Calculated properties

According to r2SCAN+rVV10 on rescaled rev-vdW-DF2 geometries, F out-diffusion at the Cu(100) surface (1.7 F nm⁻², emergence from the most stable subsurface site (2.15–4.3 Å deep) to the most stable surface site) (remark: not checked against measurements; a lower route may have been missed; the saddle leads to a state with a displaced host atom) has an overall barrier (without zero-point energy) of 0.05 eV. At the ωB97X-D3(BJ) level, the complex between the products SiH3OC(CH3)(O) and HN(CH3)2 of the gas-phase SiH3N(CH3)2 + CH3C(O)OH protolysis (singlet spin state) shows a Si-N distance (bond that the reaction breaks) of 2.23 Å, a Si-N Mayer bond order (bond that the reaction breaks) of 0.34, a H-O distance (bond that the reaction breaks) of 4.54 Å, a H-O Mayer bond order (bond that the reaction breaks) of 0.00, a Si-O distance (bond that the reaction forms) of 1.75 Å and a Si-O Mayer bond order (bond that the reaction forms) of 0.88. At the r2SCAN+rVV10 level, F2 on clean Pd(111) (coverage 0.95 per nm², reacted: split into 2 × F (on Pd), 1 F-F bond opened) shows a nonlocal dispersion term of the adsorption energy of -0.19 eV. At the HSE06 on r2SCAN geometries level, a Ga atom (bonded to 5 O; 3.47 Å from the defect) at interstitial H (charge -1; as H on metal; nearest metals Zn at 1.6 Å, In at 1.9 Å, Zn at 2.5 Å, Ga at 3.5 Å and Ga at 3.5 Å) in amorphous InGaZnO4 (remark: such values missed their lab check; a learned potential made the glass; usually not the lowest form at this charge) shows a quadrupole coupling C_Q of ⁷¹Ga of 20.1 MHz. According to HSE06, the nitrogen-vacancy pair (N_O–V_O) in tetragonal O4SiZr in I4_1/amd (charge +2, spin 1/2, about Cs symmetry, nucleus: O with 1 Si at 1.63 Å and 2 Zr at 2.10 to 2.37 Å, 2.94 Å from the atom with the most spin, mean of 2 alike) has a principal ¹⁷O hyperfine value (smallest in size) of -2.27 MHz, a principal ¹⁷O hyperfine value (middle in size) of -2.34 MHz, a principal ¹⁷O hyperfine value (largest in size) of -9.65 MHz and a core-polarization part of the isotropic ¹⁷O hyperfine coupling of 1.80 MHz. According to r2SCAN ΔSCF, an In atom (neighbours O at 2.11, 2.13, 2.14, 2.20, 2.22 and 2.41 Å; nearest metal Ga at 2.96 Å) in amorphous In-Ga-Zn oxide (In:Ga:Zn = 3:1:1) (defect-free, quenched sample 6) (remark: not checked against measurements; a learned potential made the glass) has a core-level In 3d binding-energy shift (relative to its element's mean in the defect-free film) of -0.02 eV. At the HSE06-D3(BJ)//r2SCAN+rVV10 level, the etch step CH2F2(g) → CH2 (on 2 O) + 2 F (each on 1 Ti), with the surface's Ti-O and Ti-O parted (CH2F2 breaking its C-F bond) on bare anatase TiO2(001) (1.28 nm² cell) (remark: not checked against measurements; the surface is metastable, as it has a lower form) shows an activation barrier (from the adsorbed state) of 0.66 eV, a transition-state energy (relative to the separated reactants) of 0.09 eV, a reverse barrier of 4.59 eV and an overall barrier (largest rise from any state to a later one) of 0.66 eV. According to r2SCAN+rVV10, fluorine occupying one selenium site in a single layer of 2H-WSe2 in vacuum with both in-plane lattice constants expanded by 2% (remark: such values missed their lab check) has a transition level above valence band (+1/0) of 0.67 eV, a transition level below conduction band (+1/0) of 0.79 eV and a transition level relative to the vacuum level (+1/0) of -4.77 eV.